DFT results

AgCdGaTe3 [Cm], Cm order with 57% unlike pairs / hybrid DFT (HSE06) / cell volume per atom 32.4 Å³ per atom
SrSn2Se3 [Immm, orthorhombic] / PET-OMAD-S (machine-learned potential) / cell volume per atom 27.8 Å³ per atom
BeHg3S4 [P-43m] / DFT-PBEsol / cell volume per atom 22.1 Å³ per atom
Fe2Co9Pd [P3m1, trigonal] / MACE-MPA-0 (machine-learned potential) / cell volume per atom 11.7 Å³ per atom